Simulation summary

| formula | symmetry | case | theory | 50% thermal conductivity accumulation frequency [cm^-1] | 90% thermal conductivity accumulation frequency [cm^-1] |
|---|---|---|---|---|---|
| LiYF4 | I41/a | at 300 K | r2SCAN | 57 | 188 |
| monoclinic Ca2Al2SiO7 | P2_1 | at 300 K | r2SCAN | 87 | 393 |